Computed values

HISS+SOC gives tetragonal Ba$_{3}$Al$_{2}$Zn intermetallic (P4/mmm, No. 123) a calculated energy gap of 0.00 eV.
HSE06 hybrid DFT gives cubic In$_{3}$VSe$_{4}$ (indium vanadium selenide) (I$\bar{4}$3m, No. 217) a calculated energy gap of 2.02 eV.
HSE06 hybrid DFT gives tetragonal K$_{2}$BaSrSb$_{2}$ (potassium barium strontium antimonide) (P$\bar{4}$m2, No. 115) a calculated energy gap of 1.66 eV.
r2SCAN0 predicts that trigonal Ba$_{2}$SrTe$_{3}$ (barium strontium telluride) (P$\bar{3}$m1, No. 164) has a calculated energy gap of 3.24 eV.
r2SCAN+D3(BJ)-ATM gives hexagonal V$_{4}$AlC$_{2}$P (P$\bar{6}$m2, No. 187) a calculated energy gap of 0.00 eV.
v2-sregTM predicts that monoclinic Ge$_{5}$C$_{3}$ (Cm, No. 8) (ε$_{biax}$ = +1% in the (001) plane) has a calculated energy gap of 0.00 eV.
RS-DDH gives SrCa3O4 (Pm-3m) (+2% biaxial strain in the (001) plane) a calculated energy gap of 5.89 eV.
OFR2 gives orthorhombic TaMo$_{2}$ intermetallic (Cmcm, No. 63) a calculated energy gap of 0.00 eV.
DD-RSH-CAM predicts that cubic Ca$_{4}$Te$_{3}$O (Pm$\bar{3}$m, No. 221) has a calculated energy gap of 2.79 eV.
HSE06 hybrid DFT predicts that tetragonal ScAl$_{2}$N$_{3}$ (scandium aluminum nitride) (I$\bar{4}$m2, No. 119) (uniaxially strained by -1% along [001]) has a calculated energy gap of 3.60 eV.
HSE06 hybrid DFT gives orthorhombic Rb$_{2}$AuI (rubidium gold iodide) (Cmcm, No. 63) a calculated energy gap of 0.96 eV.
M06-SX gives trigonal In$_{2}$GaAlAs$_{4}$ (indium gallium aluminum arsenide) (P3m1, No. 156) a calculated energy gap of 0.82 eV.
optB88-vdW predicts that triclinic Ru$_{2}$O$_{2}$IBr$_{3}$ (P1, No. 1) has a calculated energy gap of 0.00 eV.
WC gives La2LiZnSi2 (P-6m2) (on the lattice of La2CuZnSi2) a calculated energy gap of 0.00 eV.
HSE12s predicts that BaSr2CaPd (P4/mmm) has a calculated energy gap of 0.00 eV.
DSH gives orthorhombic HgZn$_{2}$S$_{2}$Se (Imm2, No. 44) a calculated energy gap of 1.91 eV.
r2SCAN meta-GGA gives tetragonal HfNi$_{3}$Zn$_{4}$ intermetallic (I4/mmm, No. 139) (in the HfTi$_{3}$Zn$_{4}$ lattice) a calculated energy gap of 0.00 eV.
HSE06 hybrid DFT gives orthorhombic BaZn intermetallic (Cmcm, No. 63) a calculated energy gap of 0.00 eV.
HSE06 hybrid DFT predicts that tetragonal ZrTi$_{3}$Ta$_{4}$Si$_{4}$ (zirconium titanium tantalum silicide) (I4mm, No. 107) has a calculated energy gap of 0.00 eV.
HSE06 hybrid DFT predicts that orthorhombic PdNiGe$_{2}$ (palladium nickel germanide) (Pmc2$_{1}$, No. 26) has a calculated energy gap of 0.00 eV.
HSE12 gives trigonal AlBP$_{2}$ (P3m1, No. 156) a calculated energy gap of 1.38 eV.
HSEsol predicts that AgAl4 (R-3m) (+1% uniaxial strain along [11-20]) has a calculated energy gap of 0.00 eV.
HSE06 hybrid DFT predicts that ZnGa2S2Te2 (C2) has a calculated energy gap of 1.79 eV.
HSE06 hybrid DFT predicts that tetragonal Na$_{2}$HgS$_{2}$ (sodium mercury sulfide) (I4/mmm, No. 139) (in the Na$_{2}$HgSe$_{2}$ lattice) has a calculated energy gap of 2.49 eV.